First-principles data

1. RhAl (CsCl prototype), Σ3 (111)[1$\bar{1}$0] symmetric tilt GB, H interstitial, lowest-energy site, one solute atom per 0.61 nm²: r2SCAN solute-to-nearest-Rh distance for the H solute 1.73 Å, solute-to-nearest-Al distance for the H solute 2.19 Å, V$_{Voronoi}$ of the H solute 9.9 Å3
2. H at the Σ3 (111)[1-10] symmetric tilt grain boundary in fcc Rh, most stable site, one solute atom per 0.75 nm²: r2SCAN solute-to-nearest-Rh distance for the H solute 1.94 Å, Bader charge on the H solute atom -0.11 e, V$_{Voronoi}$ of the H solute 7.3 Å3
3. H at the Rh/TiN coincidence phase boundary with (111) planes facing each other and N-terminated TiN, most favorable segregation site, 1 solute per 1.00 nm², supercell with 16:13 surface cells, rotation angle 13.9°, in-plane strains in TiN of -0.4% and -0.4%: r2SCAN (remark: an idealized interface, with no sites tried inside the TiN) solute-to-nearest-Rh distance for the H solute 1.87 Å, Bader charge on the H solute atom -0.11 e, V$_{Voronoi}$ of the H solute 7.4 Å3